[ωB97M-V//ωB97X-D3(BJ)] gas-phase reaction e + NiI(NH2) → Ni(NH2) + I⁺ + 2e (remark: not checked against measurements; includes a large, rough spin-orbit shift): thermochemical threshold energy at 0 K = 13.23 eV
[r²SCAN+rVV10] H2 adsorbed on hydroxylated β-Ga2O3(010) with 5.8 terminal OH and 5.8 bridging OH per nm², molecular adsorption, coverage 0.73 nm⁻²: deformation energy of the surface = 0.00 eV, deformation energy of the adsorbate = 0.00 eV, interaction energy of the deformed adsorbate and surface = -0.12 eV, nonlocal dispersion term of the adsorption energy = -0.06 eV, zero-point energy change on adsorption = 0.08 eV, highest harmonic wavenumber of the adsorbate = 4333 cm-1
[RPBE-D3//r²SCAN+rVV10] clean monoclinic HfO2(-111) substrate after N2O adsorption, molecular adsorption, coverage 0.76 nm⁻²: adsorption energy (negative if bound) = -0.31 eV
[CCSD(T)//PBE0-D3(BJ)] gas-phase reaction Pt(MeCp)(CH3)3 → Pt(CH3)2 + cyclo[C(CH3)CH(CH3)CHCHCH] (remark: the same calculation in ωB97M-V missed its lab check on main-group barriers): activation enthalpy at 298 K (one step) = 189.1 kJ/mol
[r²SCAN + Boltzmann transport] S-Al2CuMg (remark: this method missed its lab check): phonon-limited resistivity at 673 K (along a) = 13.9 μΩ cm, phonon-limited resistivity at 673 K (along b) = 22.0 μΩ cm, phonon-limited resistivity at 673 K (along c) = 12.8 μΩ cm, phonon-limited resistivity at 673 K (averaged over directions) = 15.3 μΩ cm
[r²SCAN+rVV10 with its own Born charges and ε∞] TiO2 in the rutile structure with Ti partially replaced by Al and Ta (1 and 1, respectively, in 8 formula units), most stable of the configurations considered, (110) layer coherent with IrO2, sp. gr. Cm, a ≤ b (ideal rutile axes), single domain at 0 K, cell shape and volume fixed (remark: this method missed its lab check; for one orientation of the dopants; the cell is polar, so this may be a frozen ferroelectric's response; undoped rutile TiO2 comes out much too soft): static permittivity along a = 156, static permittivity along b = 156, static permittivity along c = 201
[r2SCAN meta-GGA] non-crystalline InGaZnO4, O atom (bonded to 2 In, 1 Ga and 1 Zn; 2.94 Å from the defect) at an O vacancy holding two H (charge +2; as one H on metal and a hydroxyl; the missing O was bonded to 1 In and 2 Ga; nearest metals Ga at 1.9 Å, Ga at 2.1 Å, In at 2.3 Å, Zn at 2.9 Å and Zn at 3.1 Å) (remark: such values missed their lab check; a learned potential made the glass; includes a lasting rearrangement of the glass): quadrupole coupling C_Q of ¹⁷O = -1.49 MHz, field-gradient asymmetry η = 0.50
[r²SCAN-D4//ωB97X-D3(BJ)] gas-phase dissociative ionization e⁻ + SiF2(NEt2) → SiF2⁺ + NEt2 + 2 e⁻ (remark: not checked against measurements): thermochemical threshold energy at 0 K = 12.57 eV
[transition-state theory on rev-vdW-DF2//r²SCAN+rVV10] NH2/NH-terminated amorphous Si3N4 (4.3 NH2/nm², 4.3 NH/nm²), reaction N-H* + HfCp(NMe2)3 → N-Hf(C5H5)(NMe2)2* + HNMe2 (HfCp(NMe2)3 = (cyclopentadienyl)tris(dimethylamido)hafnium) at a full inhibitor layer of butylamine (bound by BuNH2 → C4H11N*; 1.7 per nm²), less one molecule per cell,, A = 1.16 nm², P = 10 Pa (remark: not checked against measurements; its edge-sharing tetrahedra may be unusually reactive; one patch of a glass that a learned potential made; the slab has a lower form; with estimated vibrations): log10 of the rate constant of the reaction from the adsorbed state in s⁻¹ (250 °C) = 0.9
[CCSD(T)//ωB97X-D3(BJ)] addition reaction WOCl4 + SiH4 → W(SiH3)(OH)Cl4 in the gas phase (remark: not checked against measurements; a species has a lower, rearranged form): reaction enthalpy at 298 K = 80.7 kJ/mol
[PBE0-D4//rev-vdW-DF2] solid-phase Pd(acac)2 (acac = acetylacetonate), molecular crystal, SG P21/c, 2 f.u./primitive cell (remark: the same calculation in rev-vdW-DF2 missed its lab check on differences between like compounds; melting and decomposition are ignored; this method overstates metal-organics' vapor pressures, on average over tenfold): log10 of the vapor pressure in Pa (25 °C) = -2.7, log10 of the vapor pressure in Pa (100 °C) = 1.3, log10 of the vapor pressure in Pa (150 °C) = 3.2, log10 of the vapor pressure in Pa (200 °C) = 4.6, sublimation temperature at a vapor pressure of 1 Torr = 393 K
[r2SCAN meta-GGA] Si-rich antiphase boundary on (0 0 1) with displacement vector 1/3[0 0 -1] in C11b WSi2 (remark: not checked against measurements): antiphase boundary energy (at the chemical potential of elemental Si) = 2.704 J/m²
[LAK on r²SCAN geometries] amorphous phase of In-Ga-Zn-O with 4:2:3 cation stoichiometry, O atom (neighbours Zn at 1.88 Å (which has 4 O), In at 2.12 Å (6 O), In at 2.17 Å (6 O), In at 2.60 Å (5 O); 2.65 Å from the defect) at interstitial H (charge -1; as H on metal; nearest metals In at 1.9 Å, In at 1.9 Å, Zn at 3.5 Å, Zn at 3.5 Å and In at 3.6 Å) (remark: such values missed their lab check; a learned potential made the glass; usually not the lowest form at this charge; includes a lasting rearrangement of the glass): quadrupole coupling C_Q of ¹⁷O = -1.94 MHz, field-gradient asymmetry η = 0.49
[RPBE on r²SCAN geometries] (0001) surface of graphite, one impact of a neutral 36 eV Ar atom, incident along the normal, aimed at a point 0.1 Å from the middle of the widest gap between the top atoms, on a line that passes 1.32 Å from C at the top and 1.36 Å from C at the top, slab at 0 K, at the moment of the greatest force on the projectile (remark: not checked against measurements; one trajectory, not a mean): potential energy (relative to the slab at rest and the projectile far away) = 20.13 eV
[scalar-relativistic r²SCAN] isolated N⁰–S⁰ atom pair, lowest-energy state found, classical scattering from the repulsive branch, as a function of c.m. collision energy (remark: not checked against measurements): momentum-transfer cross section (at 100 eV) = 2.00 Å², momentum-transfer cross section (at 300 eV) = 1.09 Å², momentum-transfer cross section (at 1000 eV) = 0.446 Å², momentum-transfer cross section (at 3000 eV) = 0.174 Å²
[harmonic transition-state theory on optB88-vdW//rev-vdW-DF2] dissociation of adsorbed OH into H* and O* on Ru(0001) at an O precoverage of 7.9 nm⁻², 1.02 nm² surface supercell (remark: the same calculation in rev-vdW-DF2 missed its lab check on clean surfaces' barriers): log10 of the forward rate constant in s⁻¹ (200 °C) = 0.1, log10 of the forward rate constant in s⁻¹ (300 °C) = 2.3, log10 of the forward rate constant in s⁻¹ (400 °C) = 3.9, log10 of the backward rate constant in s⁻¹ (300 °C, per site at unit coverages) = 3.4
[HSE06-D3(BJ) on r²SCAN+rVV10 geometries] single NH3 molecule on a pristine freestanding hexagonal SiO2 bilayer, physically adsorbed: theoretical gap between the filled and empty levels at Γ (in a periodic sheet of 84 atoms) = 5.55 eV
[r²SCAN+rVV10] Si-terminated bare CoSi2(111) surface (outermost trilayer Si-Co-Si), O atom (bonded to H and C) of intact adsorbed EtCOOH, adsorbed at a surface density of 0.91 × 10¹⁴ per cm² (remark: at best metastable, as a reacted form is lower): bond length O-H = 1.03 Å, bond length O-C = 1.29 Å, height above the adsorbate-free surface's top heavy atom = 2.6 Å
[HSE06 on r²SCAN geometries] amorphous phase of In-Ga-Zn-O with 4:1:1 cation stoichiometry, O atom (neighbours In at 2.11 Å (which has 4 O), In at 2.11 Å (5 O), In at 2.24 Å (5 O); 2.19 Å from the defect) at an O vacancy holding one H (charge 0; as H on metal; the missing O was bonded to 2 In, 1 Ga and 1 Zn; nearest metals Zn at 1.9 Å, In at 1.9 Å, Zn at 2.7 Å, In at 2.7 Å and In at 3.5 Å) (remark: a learned potential made the glass; it may ionize in a larger cell; this form is never the stable one in HSE06): net s spin on the atom (in its PAW sphere) = 0.007 electrons, net p spin on the atom (in its PAW sphere) = 0.097 electrons
[r2SCAN meta-GGA] P-4m2 Si3Ge with 7.5×10²⁰ Te atoms/cm³ occupying 6.25% of the Ge positions, ordered-alloy model without spin-orbit coupling, periodic arrangement of neutral dopant atoms, undoped bulk r2SCAN cell dimensions (remark: not checked against measurements; the sampled k-points may miss some valleys): Fermi level above the conduction band edge (undoped host with as many electrons in jellium) = 0.534 eV
[r2SCAN meta-GGA] amorphous phase of In-Ga-Zn-O with 1:3:6 cation stoichiometry, O atom (bonded to 2 Ga and 1 Zn at 1.84 to 1.97 Å), melt-quench model no. 3, without defects (remark: such values missed their lab check; a learned potential made the glass): quadrupole coupling C_Q of ¹⁷O = 5.33 MHz, field-gradient asymmetry η = 0.56
[LAK on r²SCAN geometries] amorphous phase of In-Ga-Zn-O with 3:2:1 cation stoichiometry, O atom (bonded to 3 In and 1 Ga; 3.94 Å from the defect) at interstitial H (charge +1; as a hydroxyl; nearest metals Ga at 2.4 Å, In at 2.6 Å, Zn at 2.6 Å, Ga at 2.8 Å and In at 3.1 Å) (remark: such values missed their lab check; a learned potential made the glass): quadrupole coupling C_Q of ¹⁷O = 2.42 MHz
[r²SCAN+rVV10] single gold atom on free-standing graphene with a V2(555-777) defect, in its adsorbed configuration (remark: this method missed its lab check): distance from the sheet's mid-plane = 2.23 Å
[RPBE + Boltzmann transport with electron-phonon scattering] half-Heusler MgAuSn (F-43m) (remark: the same calculation in r2SCAN missed its lab check): phonon-limited resistivity at 295 K = 9.31 μΩ cm, electron mean free path at 295 K, as ρλ over the phonon-limited resistivity = 13.9 nm